Simulation summary

Lu0.65Bi0.35VO4 (space group I41/a), random alloy / r2SCAN / ΔE_mix 5.6 meV atom⁻¹ / symmetric Margules parameter W 0.146 eV per shared site / crystallographic density Dx 7.09 g/cm³ / unit-cell volume increase over the Vegard value 0.0 %
IrF3 (10-11) (space group R-3c), a half-occupied layer of Ir termination above F / r2SCAN / E_surf 1.3 J/m^2
Ga2InAs3 (space group Cc), H(i) defect, in the growth that favours it most / r2SCAN+rVV10 with HSE06 band edges / energy of formation for net charge +1 with the electron chemical potential at the VBM 1.33 eV / energy of formation for net charge -1 with the electron chemical potential at the VBM 2.91 eV
Re2NiO8 (11-1) (space group C2/m), O termination above O and O / r2SCAN+U+rVV10 / position of filled surface states above the valence band edge 0.11 eV / mean in-plane tensile surface stress -0.1 N/m
Ba3BiO6 (space group P21/c), (010) surface, ending in O over O and BaO / r2SCAN / E_surf 0.5 J/m^2
Zr2Au (space group I4/mmm), (001) surface, ending in half a plane of Au over Zr / r2SCAN / mean in-plane tensile surface stress 2.1 N/m
Th2S5 (space group Pbcn), V(Th) defect / r2SCAN with HSE06 band edges (remark: further charges may be stable) / (2+/0) charge transition level above the VBM 0.24 eV / (2+/0) charge transition level below the CBM 2.50 eV / (0/−) charge transition level above the VBM 0.87 eV / (0/−) charge transition level below the CBM 1.86 eV / (−/4−) charge transition level above the VBM 0.88 eV / (−/4−) charge transition level below the CBM 1.86 eV
IrPS (space group P213), Br on S's site, in the growth that favours it most / r2SCAN with HSE06 band edges (remark: further charges may be stable) / energy of defect formation with the Fermi level at the gap centre 2.02 eV
Al3GaAs4 (space group P-43m), O(As) defect / HSE06 (remark: further charges may be stable) / (+/−) charge transition level above the VBM 1.36 eV / (+/−) charge transition level below the CBM 0.54 eV
Na2GeTeO6 (10-11) (space group P-31c), O termination above Na, from the bulk band edges / r2SCAN / CBM depth below vacuum 3.4 eV
AuAsO4 (space group C2/c), O(i) defect / r2SCAN with HSE06 band edges (remark: further charges may be stable) / (+/0) charge transition level above the VBM 1.03 eV / (+/0) charge transition level below the CBM 2.69 eV / (0/−) charge transition level above the VBM 2.88 eV / (0/−) charge transition level below the CBM 0.84 eV
InGaZnO4 (space group P2/m), Al on Ga's site next to interstitial H, an ordered alloy / HSE06 / E_bind for Fermi level at the valence band maximum (positive if bound) 0.03 eV / E_bind for Fermi level in the middle of the gap (positive if bound) 0.03 eV / E_bind for Fermi level at the conduction band minimum (positive if bound) 0.03 eV / E_bind for neutral pair from neutral constituents (positive if bound) 0.03 eV